DFT results

When Hf2PtSi (space group Amm2) is calculated with r²SCAN with spin-orbit coupling, the average band spin splitting at the Fermi energy calculated with r2SCAN is 130 meV.
When CuAg5Al2 (space group P4/mmm) is calculated with r²SCAN+rVV10, from the Fermi surface, the ⟨ħω_p⟩ is 6.96 eV.
We ran r2SCAN on NBT (space group R-3, No. 148) and found that its optical permittivity ε_opt is 6.58, its min. optical phonon freq. is -104 1/cm, its top of the phonon spectrum at Γ with the LO–TO correction applied is 839 1/cm, its maximum refractive index n over all polarization directions is 2.61 and its largest principal component of the Born dynamical charge on titanium is 9.05 e.
When YInTe2 (space group R-3m, No. 166) is calculated with r²SCAN+rVV10, the formation energy from the elements is -1.1 eV atom⁻¹.